Computed values

Ni7Ge3 (C2/m); r2SCAN; interband ε2 at 3 eV 9.3; interband ε2 at 5 eV 10
As2CaCuSr (Cmc21); r2SCAN; interband ε2 at 3 eV 8.5; interband ε2 at 5 eV 6.6
NiPt2Zn (Cmmm); r2SCAN; interband ε2 at 0.5 eV 58; interband ε2 at 0.75 eV 47; interband ε2 at 1 eV 38; interband ε2 at 1.25 eV 30; interband ε2 at 1.5 eV 26; interband ε2 at 2 eV 20
Ag11Ba3 (Immm); r2SCAN; interband ε2 at 0.5 eV 51; interband ε2 at 0.75 eV 47; interband ε2 at 1 eV 36; interband ε2 at 1.25 eV 25; interband ε2 at 1.5 eV 19; interband ε2 at 2 eV 11
AuFrTl2 (Cmcm); r2SCAN; interband ε2 at 3 eV 10; interband ε2 at 5 eV 3.5
Mg3Pt3In2 (P63/mcm); r2SCAN; interband ε2 at 3 eV 7.8; interband ε2 at 5 eV 4.6
Ba3IrZn (P21/m); r2SCAN+rVV10; interband ε2 at 0.5 eV 41; interband ε2 at 0.75 eV 35; interband ε2 at 1 eV 20; interband ε2 at 1.25 eV 14; interband ε2 at 1.5 eV 14; interband ε2 at 2 eV 12
Cr3Mn (Immm); r2SCAN; interband ε2 at 0.5 eV 46; interband ε2 at 0.75 eV 31; interband ε2 at 1 eV 22; interband ε2 at 1.25 eV 16; interband ε2 at 1.5 eV 19; interband ε2 at 2 eV 14
Sc4Pd15Sn (P4/mmm); r2SCAN; interband ε2 at 0.5 eV 48; interband ε2 at 0.75 eV 23; interband ε2 at 1 eV 14; interband ε2 at 1.25 eV 17; interband ε2 at 1.5 eV 21; interband ε2 at 2 eV 25
Sb2Sr (Cmm2); r2SCAN+rVV10; interband ε2 at 0.5 eV 19; interband ε2 at 0.75 eV 22; interband ε2 at 1 eV 18; interband ε2 at 1.25 eV 18; interband ε2 at 1.5 eV 17; interband ε2 at 2 eV 19
NiZnGa4 (P4/mcc); r2SCAN; interband ε2 at 3 eV 19; interband ε2 at 5 eV 4.9
LaNiSi2 (Cmcm); r2SCAN; interband ε2 at 3 eV 13; interband ε2 at 5 eV 10